Task: estimate the r²SCAN+rVV10 result for SrPtBi [Pnma].
Answer: density of states at the Fermi level 0.48 per eV per atom

Q: What does r²SCAN give for the Mg-Ag-Ga compound Mg2Ag6Ga [#136]?
A: The density of states at the Fermi level is 0.23 per eV per atom.

Q: What does r²SCAN give for Cr5Ir [P4/mmm]?
A: The density of states at the Fermi level is 0.75 per eV per atom.

Task: estimate the r²SCAN result for CrZr3S6 [R-3].
Answer: density of states at the Fermi level 0.28 per eV per atom

Task: estimate the r²SCAN result for Li2MnPuSe4 [P2/m].
Answer: density of states at the Fermi level 0.37 per eV per atom

Q: What does r²SCAN give for the Sr-Pt-Au compound Sr3Pt8Au [#160]?
A: The density of states at the Fermi level is 0.65 per eV per atom.

Task: estimate the r²SCAN result for Ta3PdAu [I4mm].
Answer: density of states at the Fermi level 0.54 per eV per atom

Task: estimate the r²SCAN result for barium palladium germanide (BaPdGe2) [#166].
Answer: density of states at the Fermi level 0.34 per eV per atom

Q: What does r²SCAN give for NbVMn [Imma]?
A: The density of states at the Fermi level is 0.60 per eV per atom.

Task: estimate the r²SCAN result for the Mg-In compound Mg2In [#2].
Answer: density of states at the Fermi level 0.38 per eV per atom

Task: estimate the r²SCAN result for the V-Au compound V15Au [#47].
Answer: density of states at the Fermi level 1.08 per eV per atom

Q: What does r²SCAN give for MgTiPd [P4/nmm]?
A: The density of states at the Fermi level is 0.55 per eV per atom.